First-principles data

Fe1 Se2 Tl1 (space group C2/m) (uniaxial strain ∥ [010]: -3%, transverse dimensions constant) was studied in MACE-MPA-0 (machine-learned potential) (remark: not the ground state), where its energy relative to the unstrained cell equals 3.576 meV/atom and its uniaxial stress, positive in tension equals -1.605 GPa. TiCo5 (space group F-43m) (+2.25% biaxial strain in the (001) plane, other dimensions held) was studied in PBEsol (remark: doubtful), where its mean distance to the nearest neighbour equals 2.436 Å, its shortest distance from Co to its first shell of neighbours equals 2.305 Å and its longest distance from Co to its first shell of neighbours equals 2.848 Å. Al2 S1 Se2 (space group Cc) (fixed Ga2SSe2 cell) was studied in PBEsol+D3(BJ), where its calculated band gap equals 2.51 eV. Within DD-RSH-CAM, Ga1 Ge1 Na1 O4 (space group I-4) is found to have a calculated band gap of 7.50 eV. Within r²SCAN, F6 Pb1 Pd1 (space group R-3m) is found to have a volume of 13.3 Å³/atom. Al4 Co2 Cu1 (space group I4/mmm) was studied in LDA, where its volume equals 13.0 Å³/atom. As2 Cd1 Fr2 Zn1 (space group P-6m2) (+1.5% (0001) biaxial strain) was studied in r2SCAN+D4+SOC, where its calculated band gap equals 0.00 eV. Ba1 K1 P1 (space group F-43m) (-1.2% (110) biaxial strain) was studied in HSE06, where its calculated band gap equals 1.80 eV.